Simulation summary

At the r²SCAN level, Y2Pd2O5 (P42/m) shows an optical dielectric constant of 6.51, a phonon contribution to the static permittivity of 10.9, a refraction index of 2.55, a Δn of 0.396, a sub-bandgap reflectance of 0.191 and an electronic polarizability of 17.3 Å³ per formula unit. According to HSE, BaMn(SO4)2 (R-3) has an optical dielectric constant of 2.72, a refraction index of 1.65, a Δn of 0.023, a sub-bandgap reflectance of 0.060 and an electronic polarizability of 13.7 Å³ per formula unit. According to r²SCAN, antifluorite potassium oxide has an optical dielectric constant of 2.93, a phonon contribution to the static permittivity of 5.01, a refraction index of 1.71, a Δn of 0.000, a sub-bandgap reflectance of 0.069 and an electronic polarizability of 6.02 Å³ per formula unit. According to r²SCAN, MoY₂O₆ (P4₂/mnm) has an optical dielectric constant of 4.90, a phonon contribution to the static permittivity of 28.3, a refraction index of 2.21, a Δn of 0.078, a sub-bandgap reflectance of 0.143 and an electronic polarizability of 16.4 Å³ per formula unit. According to r2SCAN+U+rVV10 and HSE06, FeCa₂O₃Br (P4/nmm) has an optical dielectric constant of 4.01, a refraction index of 2.00, a Δn of 0.077, a sub-bandgap reflectance of 0.111, an electronic polarizability of 12.9 Å³ per formula unit and a maximum polar LO phonon wavenumber of 759 cm^-1. According to HSE, Cu₂Ba₂F₇ (P-1) has an optical dielectric constant of 3.80, a refraction index of 1.95, a Δn of 1.067, a sub-bandgap reflectance of 0.104 and an electronic polarizability of 21.6 Å³ per formula unit. At the r²SCAN level, thulium oxysulfide (P-3m1) shows an optical dielectric constant of 4.72, a phonon contribution to the static permittivity of 8.12, a refraction index of 2.17, a Δn of 0.013, a sub-bandgap reflectance of 0.137 and an electronic polarizability of 10.2 Å³ per formula unit. According to r²SCAN, calcium dichromate (P2₁) has an optical dielectric constant of 2.92, a phonon contribution to the static permittivity of 3.06, a refraction index of 1.71, a Δn of 0.150, a sub-bandgap reflectance of 0.068 and an electronic polarizability of 15.9 Å³ per formula unit.